Simulation summary

Within GGA-PBEsol, Lu(Y) (next to 6 S) in Y6Se2S3 (C2/m, No. 12) (1 in 18) is found to have a N(E) within ~0.4 eV of E_F of 0.587 states/eV per atom. Mg substituting for Pd in VPd3 (Pm-3m) (1 in 24) was studied in HISS, where its N(E) within ~0.4 eV of E_F equals 0.429 states/eV per atom, its spin polarisation near the Fermi level equals 10.77 % and its maximum local spin moment equals 2.578 μ_B. Pb(Nb) in Heusler AlRu2Nb (1 in 8) was studied in HSE, where its N(E) within ~0.4 eV of E_F equals 0.216 states/eV per atom. Zn substituting for Ag in AgInGa2 (P4/mmm) (1 in 8) was studied in r²SCAN, where its N(E) within ~0.4 eV of E_F equals 0.344 states/eV per atom. Ni(Zn) in Zn3Pt2La (P6/mmm, No. 191) (1 in 18) was studied in HISS, where its N(E) within ~0.4 eV of E_F equals 0.334 states/eV per atom. V2CrMn (P4/mmm) was studied in r²SCAN, where its N(E) within ~0.4 eV of E_F equals 0.609 states/eV per atom. PbHfMg2 (P4/mmm, No. 123) was studied in rev-vdW-DF2, where its N(E) within ~0.4 eV of E_F equals 0.506 states/eV per atom. W(Ti) in GaTi2C MAX phase (P6_3/mmc, No. 194) (1 in 16) was studied in r²SCAN+SOC, where its N(E) within ~0.4 eV of E_F equals 0.352 states/eV per atom.